| Formula | Symmetry | System | Method | Remark | Result |
|---|---|---|---|---|---|
| RbCrTiV2O8 | Cm | - | r2SCAN+U | - | ρ 4.63 g/cm³; energy above the convex hull of competing phases 12 meV per atom |
| ZnBe4Se5 | I-4 | - | r2SCAN | - | average volume per atom 18.2 Å³ per atom |
| ScC | C2/c | - | PBEsol | - | net spin moment 0.00 Bohr magnetons per atom |
| Mg3Nb6O11(0001) surface | P-3m1 | - | r2SCAN+rVV10 | may be polar | surface energy per unit area 1.83 J m-2 |
| Ti4Be2C5 | R-3m | - | r2SCAN | - | average volume per atom 9.4 Å³ per atom |
| BaIr2 | Fd-3m | - | r2SCAN | - | net spin moment 0.18 Bohr magnetons per atom |
| CuGaSnTe4 | I-4 | temperature: 600, bands: hse06, carriers: electrons, doping: 19 | strained cells' levels (r2SCAN, without spin-orbit coupling) | - | deformation potential Ξ of the conduction band 1.0 eV |
| HgZnGeTe4 | I-4 | temperature: 300 | r2SCAN+rVV10 | - | κL along c at 300 K (r2SCAN-BTE) 1.60 W m-1 K-1 |
| PbGdFeTiO6 | P2_1 | - | HSE06, on the structure from r2SCAN | - | high-frequency dielectric constant (HSE06) 5.79 |
| FeSi3 | P21/m | - | r2SCAN with spin-orbit coupling | - | r²SCAN bandgap Eg with SOC 0.00 eV |
| GaAl4N5 | Imm2 | - | HSE06 | - | calculated band gap 4.36 eV |
| LiSr(CN2)(OCN) | Cmcm | - | r2SCAN | - | calculated band gap 3.36 eV |